Computed values

According to rev-vdW-DF2, Ir(Me-amd)(CO) adsorbed on Al/Ir-terminated IrAl(110) (Me-amd: N,N'-dimethylacetamidinate) has a d<sub>min</sub>(Ir–Al), adsorbate Ir to surface Al of 2.41 Å, a shortest iridium-iridium bond from adsorbate to surface of 2.76 Å, a d<sub>min</sub>(N–Ir), adsorbate N to surface Ir of 2.13 Å, a longest C–N bond in the adsorbed species of 1.49 Å, a d_C–C of the adsorbed species of 1.51 Å and an intra-adsorbate Ir–N bond length of 2.13 Å.